* carbon-depositing step CCHCHCHC* → CHCHCHC* + C* on the (111) face of rhodium: r2SCAN+rVV10//rev-vdW-DF2 (remark: not checked against measurements; the slab's lower magnetic state isn't used) surface reaction energy ΔE, each adsorbate in its own cell 0.44 eV